formula & space group & case & functional & remark & average DOS within approximately ±0.4 eV of the Fermi level [states/eV per atom] \\
\hline
γ-Nb$_{4}$N$_{3}$ & I4/mmm & - & PBE+D2 & - & 0.394 \\
cubic Hf$_{4}$Co$_{7}$Ge$_{6}$ & Im$\bar{3}$m & - & DFT-PBEsol & - & 0.477 \\
rock salt AlAs & Fm$\bar{3}$m & neutral As vacancy, 54-atom supercell & DFT-PBEsol & - & 0.322 \\
cubic LiIn$_{3}$ & Pm$\bar{3}$m & - & DFT-PBEsol & - & 0.379 \\
Heusler AuAgZn$_{2}$ & - & neutral Zn vacancy, 32-atom supercell & BLYP & - & 0.248 \\
hexagonal MgZn & P6$_{3}$/mmc & - & RPBE & doubtful & 0.291 \\
trigonal YTiZr$_{2}$ & P3m1 & - & DFT-PBE & - & 1.328 \\
HfZrSe3Te & P3m1 & neutral Hf-on-Zr antisite, 24-atom cell & rev-vdW-DF2 & - & 0.204 \\